DFT results

crystal, system, method, remark, reaction energy of the ligand's uptake [eV]
"fluorinated monoclinic ZrO2(-111), with 18.0 F per nm²", "reaction Zr* + F* + CH3OH(g) → Zr(OCH3)* + HF(g) at a top Zr atom (originally bonded to 6 F; already out on the surface, 6.4 Å from its lattice site), in a rebuilt form of the surface, 1.33 nm² cell", RPBE//r2SCAN+rVV10, "not checked against measurements; includes a rearrangement of the surface; the surface has many rebuilt forms, and lower ones may exist; the surface is metastable, as it has a lower form", 2.51